VCrFeGe in F-43m
functional: r2SCAN
μ_0M_s: 0.24 T
spin polarization P at the Fermi energy: -100 %

MnNi2Ga2 in P-3m1
functional: r2SCAN
μ_0M_s: 0.68 T
spin polarization P at the Fermi energy: 16 %

Ba3FeO5 in Fmmm
functional: r2SCAN+U
μ_0M_s: 0.30 T
spin polarization P at the Fermi energy: 100 %

LaMgMnSi2 in I-4m2
functional: r2SCAN
μ_0M_s: 0.42 T
spin polarization P at the Fermi energy: -28 %